DFT (PBE) gives a 2D slab of WSeTe an E_vac − E_CBM of 3.63 eV.

DFT (r2SCAN) predicts that a sheet of WMoSSe3 (remark: doubtful) has an E_vac − E_CBM of 3.67 eV.

HSE06@PBE predicts that a 2D slab of MgSn₂O₃ (+2% uniaxial strain along the shortest lattice vector) has an E_vac − E_CBM of 2.34 eV.

DFT (PBEsol) predicts that a sheet of WMoSe4 (+1.6% uniaxial strain along a shortest lattice vector) has an E_vac − E_CBM of 3.76 eV.

DFT (r2SCAN) predicts that a 2D slab of Ga₄SeS₃ (remark: doubtful) has an E_vac − E_CBM of 3.64 eV.

hybrid DFT (HSE06) gives a sheet of Bi2SeTe2 (remark: doubtful) an E_vac − E_CBM of 4.86 eV.

DFT (PBEsol) gives a 2D slab of Sb₂Se₂Te (remark: doubtful) an E_vac − E_CBM of 4.30 eV.

DFT (PBEsol) gives a 2D slab of SiV₂MoO₁₀ an E_vac − E_CBM of 6.34 eV.